compound & case & functional & remark & core-level Hf 4f7/2 binding energy (from the vacuum level of the adsorbate-free surface, calibrated to one measured line) [eV] \\
\hline
amorphous HfO2 with 6.7 F per nm² & surface Hf atom (bonded to 3 O and 3 F, and to N of the adsorbate; 2.7 Å below the adsorbate-free surface's top heavy atom) beside intact adsorbed NH3, coverage 0.84 per nm² & PBEsol ΔSCF on r2SCAN+rVV10 geometries & its lab check passed, but had no case like this; one small patch, and a learned potential made the glass; the surface is metastable, as it has a lower form; its calibration, in a metal, may not carry over; a bond of the surface opens; less sure for a transition metal in a compound & 22.13 \\